First-principles data

hydrogen-terminated Si(001)-2×1 surface, reaction Ge2H6(g) + H* → GeH3* + GeH4(g) (exchange with a surface group; the molecule's Ge atom gives one of its own H atoms to the leaving group, and takes the surface's) at a surface Si atom, 2.36 nm² supercell by r2SCAN+rVV10 => difference in zero-point energy between the transition state and the adsorbed state -0.08 eV, ZPE contribution to the saddle-point energy relative to the separated reactants -0.05 eV, zero-point energy correction to the adsorption energy before reaction 0.03 eV, zero-point vibrational energy (ZPVE) correction to the reaction energy between separated reactants and separated products -0.02 eV